According to B3LYP-D4/C-PCM, the third transition state in the aqueous cleavage of the Si-Ge bond of SiH2(GeH3)-GeH3 (a cluster model of SiGe) by F⁻ with NH4⁺ (3 further explicit waters, etchant at 1 mol/L, its parts already together, direct path with no adduct; at this point: H transfer) has a Si(central)–Ge(leaving) bond length of 4.326 Å and an imaginary frequency magnitude of 1093 cm⁻¹.